Computed values

r2SCAN with HSE06 band edges gives Mg replacing Ga (MgGa) in wurtz-stannite AgCd2GaS4 (at the chemical potential limit most favorable to the defect) a defect formation energy at mid-gap of 0.54 eV.

r2SCAN with HSE06 band edges predicts that interstitial Hf in BaHf2O5 (C2/m) (in the growth that favours it most) (remark: further charges may be stable) has a defect formation energy at mid-gap of -3.54 eV.